Formula; Symmetry; Case; Functional; Remark; Result
TiBr3* → TiBr2* + Br* on C49 TiSi2(021) (Si-terminated, a < c < b setting); -; -; r2SCAN+rVV10//rev-vdW-DF2; "the same calculation in rev-vdW-DF2 missed its lab check; the surface itself rearranges"; reaction barrier measured from the adsorbed reactant 0.59 eV
O at the Σ5 (310)[001] symmetric tilt grain boundary in fcc Cu; -; interstitial, 1.24 solute atoms per nm²; r2SCAN; -; "smallest distance between an oxygen atom and any copper atom 1.95 Å; Bader charge of the O solute -1.16 e; GB expansion along the plane normal, referenced to the clean GB 0.11 Å"
gas-phase dissociative ionization e⁻ + InMe2 → InMe⁺ + CH3 + 2 e⁻; -; -; ωB97M-V//ωB97X-D3(BJ); not checked against measurements; 0 K thermochemical threshold energy 8.52 eV
CH2CHCH2* → CH2CHCH* + H* on Al/Co-terminated CoAl(110); -; -; harmonic transition-state theory on r2SCAN+rVV10//rev-vdW-DF2; "the same calculation in rev-vdW-DF2 missed its lab check on barriers; the slab's lower magnetic state isn't used"; "log10 of the forward rate constant in s⁻¹ at 200 °C 8.9; log10 of the forward rate constant in s⁻¹ at 300 °C 9.5; log10 of the forward rate constant in s⁻¹ at 400 °C 10.0; log10 of the reverse rate coefficient in s⁻¹ per surface site at 300 °C, for unit coverages of the reacting species 6.8"
InGaZnO4; P2/m; Si on Ga's site next to Si on Ga's site, Ga and Zn ordered in rows, charge +2, Ci but nearly C2h symmetry, local vibrational mode: the 2nd highest of 8; r2SCAN; its lab check passed, but had no case like this; isotopic shift of the harmonic frequency on replacing both ²⁸Si atoms of the defect with ³⁰Si -12.7 cm⁻¹
gas-phase dissociation GeMeI3⁺ (rearranged) → GeMeI2⁺ + I; -; -; ωB97M-V//ωB97X-D3(BJ); not checked against measurements; dissociation energy (T = 0 K) 0.78 eV
4H-carborundum; P63mc, No. 186; Te-on-C substitution (TeC), 4H polytype, quasi-cubic (k) C site, charge +2, no free-carrier scattering, averaged over directions; HSE06 (partly with r2SCAN force constants) + T-matrix and Boltzmann transport; "the same calculation in r2SCAN missed its lab check on dopants that give free carriers; the defect's scattering is probably a little low; from a small supercell, whose images affect the defect strongly"; "κ_lat(300 K) at a defect concentration of 1×10¹⁷ cm⁻³ 464 W/m-K; lattice thermal conductivity at 300 K for a defect concentration of 1 × 10¹⁸ cm⁻³ 425 W/m-K; 300 K lattice thermal conductivity at a defect density of 1E19 cm-3 315 W/m-K; κph (T = 300 K, N_def = 1 × 10²⁰ cm⁻³) 145 W/m-K"
the gas-phase dissociative ionization e⁻ + ZnMe2(PH3) → ZnMe(PH3)⁺ + CH3 + 2 e⁻; -; -; ωB97M-V//ωB97X-D3(BJ); not checked against measurements; 0 K thermochemical threshold energy 8.47 eV
HI adsorbed on bare Co(0001); -; coverage 1.19 per nm², intact; r2SCAN+rVV10; at best metastable, as a reacted form is lower in r2SCAN+rVV10; "E_def(surface) 0.05 eV; E(adsorbate in adsorbed geometry) − E(relaxed free adsorbate) 0.03 eV; interaction energy of adsorbate and substrate frozen in their adsorbed geometries -0.73 eV; nonlocal dispersion contribution to the adsorption energy -0.29 eV; adsorption ΔZPE 0.02 eV; largest harmonic wavenumber of the adsorbed species 1879 cm⁻¹"
third intermediate in the aqueous cleavage of the Hf-O bond of Hf(OH)3-OZr(OH)3 (a cluster model of doped or mixed HfO2) by H3PO4; -; "3 further explicit waters, etchant at 1 mol/L, a path on which the metal first binds the new group; at this point: with the bond whole and a new group other than water on the metal"; B3LYP-D4/C-PCM; -; Hf-O bond distance (bond to the leaving group) 2.162 Å
dissociative electron attachment to gas-phase GaS producing Ga⁻ and S; -; -; B2GP-PLYP-D3(BJ)//ωB97X-D3(BJ); "not checked against measurements; an atom's spin-orbit lowering may be too small"; 0 K thermochemical threshold energy 3.39 eV
zinc-blende aluminium phosphide; F-43m, No. 216; Zr-on-Al substitution (ZrAl), charge +1, no free-carrier scattering; r2SCAN + T-matrix and Boltzmann transport; "this method missed its lab check on dopants that give free carriers; the defect's scattering is probably a little low"; "κ_lat(300 K) at a defect concentration of 1×10¹⁷ cm⁻³ 105 W/m-K; lattice thermal conductivity at 300 K for a defect concentration of 1 × 10¹⁸ cm⁻³ 101 W/m-K; 300 K lattice thermal conductivity at a defect density of 1E19 cm-3 82.3 W/m-K; κph (T = 300 K, N_def = 1 × 10²⁰ cm⁻³) 43.5 W/m-K; phonon heat conductivity for 1 × 10²¹ defects per cubic centimeter at 300 K 15.0 W/m-K"
In-Ga-Zn oxide (amorphous, 2:1:1 metal atomic ratio); -; "Zn atom (bonded to 5 O; 2.65 Å from the defect) at an O vacancy (charge +2; the missing O was bonded to 2 In and 1 Ga; nearest metals In at 2.2 Å, Ga at 2.7 Å, Zn at 2.7 Å, In at 2.7 Å and Zn at 3.0 Å)"; HSE06 on r2SCAN geometries; "such values missed their lab check; a learned potential made the glass"; ⁶⁷Zn NQCC (C_Q) 7.2 MHz
unsupported (-111) nanosheet comprising 8 cationic layers of m-ZrO2 (P21/c); -; with 4 H2O taken up on each face per 44 Å² cell; one-shot HSE06 on r2SCAN+rVV10 orbitals and geometries; "not checked against measurements; some molecules are loosely bound and turn easily; sensitive to the arrangement of H"; ionisation potential shift relative to the clean slab (measured from the bulk valence band maximum, averaged over the two faces) -1.56 eV
amorphous TiO2 with 4.1×10¹⁴ OH/cm²; -; dimethylbis(methylcyclopentadienyl)hafnium adsorbed, 1.46 nm² cell, gas at 10 Pa; transition-state theory on rev-vdW-DF2//r2SCAN+rVV10; "not checked against measurements; one patch of a glass that a learned potential made"; log10 of the equilibrium site occupancy (fraction of sites) by the intact molecule at 250 °C, neglecting reactions -5.2
W_5/W2N(001), tetragonal β-Mo2N prototype, unterminated; -; lowest form found, unreacted with the surface; RPBE; "the same calculation in r2SCAN+rVV10 missed its lab check; rests on an intact structure that is metastable against reacting with the surface; the surface is metastable, as it has a lower form"; "binding energy per atom relative to isolated adatoms (positive = bound) 0.91 eV; adatom detachment energy (one atom, final state an isolated adatom) 1.60 eV; formation energy per metal atom (reference: bulk metal) 1.58 eV; binding energy per atom relative to free atoms (positive = bound) 6.07 eV; E_frag (3 + 2 atoms, fragments adsorbed) 2.46 eV"